Calculated properties

Calculations on Ba and Fe on each other's sites in BaFe2As2 in I4/mmm (charge: 0) with DFT-r2SCAN (remark: ends as another defect, in which an exchanged atom lies far from the site that it was given) yield an energy cost of swapping two nearby atoms of 4.85 eV. With DFT-r2SCAN, we obtain for paired Al-on-Ga and Ga-on-Al antisites in Ga2Al4O9 in No. 165 (charge: 0) an energy cost of swapping two nearby atoms of 0.02 eV. Calculations on paired Mn-on-Sr and Sr-on-Mn antisites in Sr5Mn5O13 in No. 83 (charge: 0) with r2SCAN+U yield an energy cost of swapping two nearby atoms of 4.14 eV. With DFT-r2SCAN, we obtain for paired Ca-on-P and P-on-Ca antisites in calcium monophosphide (CaP) in No. 189 (charge: 0) (remark: ends as another defect, in which an exchanged atom lies far from the site that it was given) an energy cost of swapping two nearby atoms of 6.52 eV. Calculations on paired Ni-on-Pt and Pt-on-Ni antisites in NiPtF6 in No. 148 (charge: 0) with r2SCAN+U yield an energy cost of swapping two nearby atoms of 3.02 eV. Calculations on paired As-on-Sb and Sb-on-As antisites in In2SbAs in No. 122 (charge: 0) with r2SCAN+rVV10 yield an energy cost of swapping two nearby atoms of 0.10 eV. With r2SCAN+rVV10, we obtain for Br and O on each other's sites in NbOBr2 in C2 (charge: 0) (remark: ends as another defect, in which an exchanged atom lies far from the site that it was given) an energy cost of swapping two nearby atoms of 2.89 eV. Calculations on paired Al-on-Zr and Zr-on-Al antisites in Zr2Al4C5 in No. 166 (charge: 0) with DFT-r2SCAN yield an energy cost of swapping two nearby atoms of 3.06 eV. Calculations on Al and Mn on each other's sites in τ-MnAl in P4/mmm (charge: 0) with DFT-r2SCAN yield an energy cost of swapping two nearby atoms of 1.10 eV. With DFT-r2SCAN, we obtain for S and Zn on each other's sites in ZnS in P3m1 (charge: 0) (remark: ends as another defect, in which an exchanged atom lies far from the site that it was given) an energy cost of swapping two nearby atoms of 7.11 eV. Calculations on paired Cu-on-Ge and Ge-on-Cu antisites in orthorhombic copper germanate (charge: 0) with r2SCAN+rVV10 yield an energy cost of swapping two nearby atoms of 2.16 eV. Calculations on paired Mg-on-Na and Na-on-Mg antisites in NaMgAs in No. 129 (charge: 0) with DFT-r2SCAN yield an energy cost of swapping two nearby atoms of 1.54 eV.